We ran r²SCAN on an In atom (bonded to 5 O at 2.09 to 2.31 Å) in underdense amorphous InGaZnO$_4$ of density 4.75 g/cm³ (quenched structure 2, no defects) (remark: such values missed their lab check, which had only other elements; a learned potential made the glass) and found that its quadrupole coupling C_Q of ¹¹⁵In is -149 MHz and its field-gradient asymmetry η is 0.45.
We ran RPBE-D3//r²SCAN+rVV10 on H$_2$S adsorbed on the α-cristobalite SiO$_2$ (101) surface (4.9 single silanols nm⁻²) (molecular adsorbate, areal density 0.61 nm⁻²) (remark: the same calculation in r2SCAN+rVV10 missed its lab check) and found that its adsorption energy (negative if bound) is -0.38 eV.